Simulation summary

Na2CO3 in C2/m; r2SCAN; formation energy -1.91 eV per atom; vs observed: formation enthalpy -1131 kJ/mol (298 K)
MnP-type PtSi, neutral vacancy on the Pt sublattice (V_Pt), Si-rich limit, 32-atom supercell; PET-OMAD-S (machine-learned potential); formation energy 0.48 eV
SiC in P3m1, (11-20) face, 9.3 Å thick film; PBEsol (remark: doubtful: it includes the strain energy of another functional's geometry); surface energy 2.72 J/m²; vs observed: SiC (phase not stated): mean surface energy 2.8 J/m² (ceramic)
YInAlN3 in P3m1, O-on-N substitution (O_N) (next to 3 Al and 3 Y), 1 in every 12 substituted; PBE; substitution energy -2.12 eV
Na2BrCl in P4/mmm; TPSS; elastic Debye temperature 254.4 K
Sn3S2Se4 in P3m1, Sb-on-Sn substitution (Sb_Sn) (site 3 of 3), 1 in every 12 substituted; PBE (remark: doubtful); net spin moment of the cell 0.441 μB; largest spin moment on one atom 0.049 μB
Ta2NbGe6 in C222; PBE+rVV10L (remark: doubtful: it includes the strain energy of another functional's geometry); formation energy -0.32 eV per atom
WRuSi in P31m, neutral Si vacancy (9-fold site), 27-atom cell; BLYP (remark: doubtful: the average over energy may be far from the value at the Fermi level itself, and can even change the other way); density of states within about 0.4 eV of the Fermi level 0.853 states/eV per atom